crystal & system & functional & remark & smallest bonded Ru–Ru distance [angstrom] & max. Ru-Ru bond distance [angstrom] & Ru–Cl(ads) bond length [angstrom] & Ru–W(ads) bond length [angstrom] \\
\hline
bare Ru(0001) & surface Ru atom (bonded to 9 Ru, and to Cl and W of the adsorbate; 0.1 Å above the adsorbate-free surface's top heavy atom) beside reacted WOCl4 (split into Cl3OW (on Ru) and Cl (on Ru)), coverage 0.99 per nm² & r2SCAN+rVV10 & other products may be lower & 2.66 & 2.78 & 2.42 & 2.79 \\